Calculated properties

a Sr2MgTi3O9(001) slab [#123] (atoms: as cut, against: GaAs) was studied in band alignment (HSE06, as a correction to r2SCAN+rVV10), where its conduction-band discontinuity ΔEC with respect to GaAs (HSE06 hybrid functional) equals 1.99 eV, its HSE06 valence band offset (hole barrier) from GaAs equals -0.05 eV and its minimum band offset relative to GaAs (HSE06) equals -0.05 eV.

Within band alignment (HSE06, as a correction to r2SCAN+U), a CdCl2-type nickel(IV) oxide(0001) slab (against: GaAs) is found to have a conduction-band discontinuity ΔEC with respect to GaAs (HSE06 hybrid functional) of -2.92 eV, a HSE06 valence band offset (hole barrier) from GaAs of 4.28 eV and a lower of the electron and hole barriers from GaAs (HSE06, most stable facet) of -2.92 eV.

a CaNiTeO6(0001) slab [#149] (against: GaAs) was studied in band alignment (HSE06, as a correction to r2SCAN+U), where its conduction-band discontinuity ΔEC with respect to GaAs (HSE06 hybrid functional) equals 1.22 eV, its HSE06 valence band offset (hole barrier) from GaAs equals 0.61 eV and its minimum band offset relative to GaAs (HSE06) equals 0.61 eV.

Within band alignment (HSE06, as a correction to r2SCAN+U), a NiZr(BO3)2(01-12) slab [#148] (against: GaAs) (remark: about 1.9 eV more on a face of like energy) is found to have a conduction-band discontinuity ΔEC with respect to GaAs (HSE06 hybrid functional) of 0.34 eV.

a Hf3TiO8(001) slab [#121] was studied in band alignment (HSE06, as a correction to r2SCAN) (remark: about 0.6 eV more on a face of like energy), where its conduction-band discontinuity ΔEC with respect to GaAs (HSE06 hybrid functional) equals 0.38 eV and its lower of the electron and hole barriers from GaAs (HSE06, most stable facet) equals 0.38 eV.

Within band alignment (HSE06, as a correction to r2SCAN), the (001) surface of Zr3SiO8 [I-42m] (remark: about 0.4 eV more on a face of like energy) is found to have a conduction-band discontinuity ΔEC with respect to GaAs (HSE06 hybrid functional) of 0.90 eV and a lower of the electron and hole barriers from GaAs (HSE06, most stable facet) of 0.90 eV.

a zircon-type yttrium vanadate(100) slab was studied in band alignment (HSE06, as a correction to r2SCAN), where its conduction-band discontinuity ΔEC with respect to GaAs (HSE06 hybrid functional) equals -0.17 eV, its HSE06 valence band offset (hole barrier) from GaAs equals 3.40 eV and its lower of the electron and hole barriers from GaAs (HSE06, most stable facet) equals -0.17 eV.

a La2NiO4(001) slab [#64] was studied in band alignment (HSE06, as a correction to r2SCAN+U) (remark: about 2.0 eV more on a face of like energy), where its conduction-band discontinuity ΔEC with respect to GaAs (HSE06 hybrid functional) equals 1.78 eV.

Within band alignment (HSE06, as a correction to r2SCAN), a Hf3SnO8(11-2) slab [#2] (against: GaAs) is found to have a conduction-band discontinuity ΔEC with respect to GaAs (HSE06 hybrid functional) of 1.06 eV, a HSE06 valence band offset (hole barrier) from GaAs of 2.58 eV and a lower of the electron and hole barriers from GaAs (HSE06, most stable facet) of 1.06 eV.

The (001) surface of ZrSnO3 [Pbam] (against: GaAs) was studied in band alignment (HSE06, as a correction to r2SCAN), where its conduction-band discontinuity ΔEC with respect to GaAs (HSE06 hybrid functional) equals 2.02 eV, its HSE06 valence band offset (hole barrier) from GaAs equals -0.17 eV and its minimum band offset relative to GaAs (HSE06) equals -0.17 eV.